When GeSn₄Te₅(112̄0) surface (space group R3̄m, #166) (6.6 Å slab) is calculated with HSE06 hybrid DFT (remark: doubtful: it includes the strain energy of another functional's geometry), the surface energy per unit area is 0.37 J m-2. We ran GGA-PBEsol on CaF₆In(001) surface (space group Fm3̄m, #225) (17.2 Å slab) and found that its surface energy per unit area is 0.26 J m-2. We ran HSE06 hybrid DFT on Fe₄MnNi₄Pt(110) surface (space group P4mm, #99) (3.6 Å slab) (remark: doubtful: it includes the strain energy of another functional's geometry) and found that its surface energy per unit area is 1.79 J m-2. We ran HSE06 hybrid DFT on Hf₂N₄TiZr(112̄0) surface (space group P3m1, #156) (4.6 Å slab) (remark: doubtful: it includes the strain energy of another functional's geometry) and found that its surface energy per unit area is 2.59 J m-2.